| Formula | Case | Theory | Remark | Rh-N separation at the saddle point for the dissociating bond [Å] | Magnitude of the imaginary frequency at the transition state in the rigid-slab approximation [cm-1] | Transition-state net Bader charge of the adsorbate [e] | ZPE(TS) − ZPE(reactant state) [eV] |
|---|---|---|---|---|---|---|---|
| the reaction Rh(Me-amd)(CO)2* → Rh(CO)2* + Me-amd* on Rh(111) precovered with 23.5 B per nm² | 1.57 nm² cell, Me-amd: N,N'-dimethylacetamidinate | rev-vdW-DF2 | the layer has a lower arrangement that the search missed; the surface itself rearranges; the search may have missed a lower arrangement of the layer; DFT didn't follow the whole path | 2.22 | 17 | -2.23 | -0.01 |